Calculated properties

r2SCAN predicts that a germanium–potassium defect pair (Ge_Si–K_i) in low quartz (silica) (net charge +1 e) has a Bader charge of one O atom 3.2 Å from the defect center (higher value of the 2 types at that distance) of -1.43 e, a net atomic charge from Bader analysis for one O atom 3.4 Å from the center of the defect of -1.63 e, a net atomic charge from Bader analysis for one Si atom 3.7 Å from the center of the defect of 3.26 e, a net atomic charge from Bader analysis for one O atom 3.7 Å from the center of the defect of -1.63 e, a net atomic charge from Bader analysis for one Si atom 3.8 Å from the center of the defect of 3.25 e and a net atomic charge from Bader analysis for one O atom 4.2 Å from the center of the defect of -1.63 e.

r²SCAN-D4//ωB97X-D3(BJ) predicts that the gas-phase reaction Si(CH3)3(NHSi(CH3)3) + HOSiH2OSiH2OH → Si(CH3)3(OSiH2OSiH2OH) + Si(CH3)3(NH2) (path: proton relay through the neighboring OH; second reactant: a molecular model of a pair of neighbouring silanols; surface modeled: silica) (remark: not checked against measurements; the direct proton transfer may be lower; part of the path wasn't followed, so the barrier may be higher) has an enthalpy barrier at 298 K with respect to the free reactants on the singlet potential energy surface of 49.1 kJ/mol.

LDA predicts that cubic rocksalt (B1) GaN with 41.7% scandium substitution on the cation sublattice (unstressed, disorder represented by a single Ga28Sc20N48 quasirandom cell) (remark: the same calculation in r2SCAN+rVV10 missed its lab check) has an E − Ewz of 181.7 meV per formula unit.

ωB97M-V//r²SCAN+rVV10 with a CCSD(T) cluster correction predicts that the reaction C2H4(g) → C2H4* (addition to dangling bonds; one C atom bonds to the bare site) at a bare Si atom at a step's edge on otherwise H-covered 4H-SiC(000-1) with bilayer steps (a neighbouring Si bears H, 2.62 nm² cell) (remark: not checked against measurements) has an energy of reaction, from isolated reactants to product of -0.92 eV.

r2SCAN predicts that an O atom (bonded to 4 In at 2.13 to 2.37 Å) in In2O3 in the amorphous state (undefected host, quenched structure no. 2) (remark: such values missed their lab check; a learned potential made the glass) has a ¹⁷O C_Q of 1.09 MHz and an electric-field-gradient (EFG) asymmetry η of 0.67.

r2SCAN predicts that oxygen on a lattice site in diamond-cubic germanium (space group Fd-3m) (spin magnetic moments of 1 and 0 μB in charge states -1 and -2, respectively) (remark: it has rearranged away from the named sites; from an extrapolated curve; such barriers missed their lab check, and real ones can be far lower) has a classical barrier for hole capture at charge state -2 (configuration-coordinate diagram) of 0.27 eV.

r²SCAN on HSE06 geometries predicts that N on O's site next to interstitial H in α-Al2O3 (space group R-3c) (charge -1, spin 1/2, about C1 symmetry) (remark: this charge is never the stable one) has a total net spin on aluminum atoms of 0.01 electrons, a total net spin on hydrogen atoms of 0.66 electrons, a total net spin on nitrogen atoms of 0.00 electrons and a total net spin on oxygen atoms of 0.33 electrons.

RPBE-D3//r²SCAN+rVV10 predicts that adsorbed TiF4 on the hydroxylated (-111) surface of monoclinic ZrO2, with 4.5 bridging OH groups per nm² (undissociated, 0.75 molecules/nm²) (remark: not checked against measurements; a bond of the surface opens) has an E_slab+ads − E_slab − E_ads,free of -2.09 eV.

vdW-DF2 predicts that NF3 on an otherwise clean Mo(110) surface (coverage 0.89 per nm², reacted: split into N (on Mo) and 3 × F (on Mo), 3 F-N bonds opened) (remark: the same calculation in r2SCAN+rVV10 missed its lab check; other products may be lower) has a reactive adsorption energy from the gas (negative if exothermic) of -12.18 eV.

r²SCAN+rVV10 gives a top Hf atom (originally bonded to 6 F) carrying 2 hfac (the surface has 2 F fewer) on HfOF2 (amorphous) (in-plane supercell area: 1.39 nm2) (remark: a state may be metastable; crowded by its periodic images; one site of one small amorphous model) an atoms-in-molecules (AIM) Bader charge of Hf of 2.89 e, a combined Bader charge of the ligands of -1.35 e, a Δz of the Hf atom (positive outward) of 0.45 Å, a length of the shortest bond between Hf and a surface atom of 2.07 Å and a number of remaining Hf–surface bonds of 4.

HSE06 predicts that interstitial W in Dy2O3 (space group Ia-3) has a shortest W–O separation, defect charge +6 of 1.91 Å, a shortest W–O separation, defect charge +5 of 1.90 Å, a shortest W–O separation, defect charge +4 of 2.01 Å, a shortest W–O separation, defect charge +3 of 2.12 Å, a shortest W–O separation, defect charge +2 of 2.16 Å and a shortest W–O separation, defect charge +1 of 2.23 Å.

HSE06 predicts that N on O's site in amorphous In-Ga-Zn oxide (In:Ga:Zn = 2:1:2) (at an O site originally bonded to Ga at 1.90 Å, In at 2.04 Å, In at 2.11 Å) (remark: a learned potential made the glass; not checked against measurements, and a related check on crystals missed; one site in one model) has a (+1/−1) CTL above the VBM of 1.29 eV.